Calculations on near-interfacial H_i defect in an a-Al2O3/a-InGa3Zn2O8 stack (distance to interface 1 = 0.6 Å, in a-InGa3Zn2O8, CN(O) = 1 at q = +1, CN(Zn) = 1 at q = -1) with TASK (remark: one site in one model; a metastable level in HSE06; the glass itself may hold the carrier; the same calculation in HSE06 missed its lab check) yield a (0/-1) charge transition level above the VBM of amorphous InGa3Zn2O8 of 0.66 eV.

Calculations on oxygen vacancy near the a-HfO2/a-InGa3Zn2O8 interface (distance to interface 2 = 2.6 Å, in a-InGa3Zn2O8, nearest neighbors 1 × Ga, 1 × In, 1 × Zn) with TASK (remark: one site in one model; one charge is only metastable; the glass itself may hold the carrier; not converged with the cell's size; a lower structure may be missing; the same calculation in HSE06 missed its lab check) yield a (+2/+1) charge transition level above the VBM of amorphous InGa3Zn2O8 of 2.92 eV.